DFT results

[HISS] H_i near the Al2SiO5/GaN(0001) interface, N-face (000-1) GaN/amorphous Al2SiO5 interface 2, 3.3 Å on the a-Al2SiO5 side, bonded to 1 O in charge state +1, to 2 Al in charge state -1 (remark: one site in one model; includes a wider rearrangement of the stack; not converged with the cell's size; the same calculation in HSE06 missed its lab check): +1/-1 CTL relative to the GaN VBM = 3.36 eV
[r2SCAN] V_O–N pair near the Al2O3/GaN(0001) heterointerface, a-Al2O3/GaN(0001) Ga-face, interface 1, 0.8 Å into the a-Al2O3 (remark: one site in one model; the same calculation in HSE06 missed its lab check): +1/0 CTL relative to the GaN VBM = 0.23 eV, 0/-1 CTL relative to the GaN VBM = 0.78 eV
[r2SCAN] V_Ga near the interface of SiO2 on the polar faces of GaN, GaN side of interface 1, the Ga-face (0001) of GaN facing SiO2, 5.9 Å in, 4 N neighbours (remark: one site in one model; a metastable level in HSE06; a broken-symmetry spin state; the same calculation in HSE06 missed its lab check): +1/0 CTL relative to the GaN VBM = 0.07 eV
[HISS] H_i near the HfO2/GaN(0001) interface, HfO2 on N-face GaN(000-1), interface 2, 5.1 Å deep in the GaN, 1 N neighbours for q = +1, 3 Ga for q = -1 (remark: one site in one model; a metastable level in HSE06; the same calculation in HSE06 missed its lab check): 0/-1 CTL relative to the GaN VBM = 2.25 eV
[r2SCAN] N vacancy with added H and F near the interface of Si3N4 on the polar faces of GaN, a-Si3N4/GaN(0001) Ga-face, interface 1, 1.2 Å into the a-Si3N4 (remark: one site in one model; a metastable level in HSE06; the same calculation in HSE06 missed its lab check): 0/-1 CTL relative to the GaN VBM = 2.29 eV
[r2SCAN] N vacancy near the interface of pseudomorphic Al0.5Ga0.5N on GaN(0001), interface 1: Ga-polar GaN(0001) against Al0.5Ga0.5N, site 4.2 Å into GaN with 4 Ga neighbours (remark: one site in one model; one charge is only metastable; the same calculation in HSE06 missed its lab check): +3/+2 CTL relative to the GaN VBM = -0.07 eV, +3/+1 CTL relative to the GaN VBM = -0.09 eV, +2/+1 CTL relative to the GaN VBM = -0.11 eV, +1/0 CTL relative to the GaN VBM = 2.44 eV, 0/-1 CTL relative to the GaN VBM = 2.58 eV
[HSE06] a Ga vacancy with added H near the interface of pseudomorphic Al0.25Ga0.75N on GaN(0001), 4.2 Å into the Al0.25Ga0.75N from interface 1, the Ga face, (0001), of GaN against Al0.25Ga0.75N (remark: one site in one model; one charge is only metastable; the defect moves or rebonds away from this site; a broken-symmetry spin state; this method missed its lab check): +2/+1 CTL relative to the GaN VBM = -0.26 eV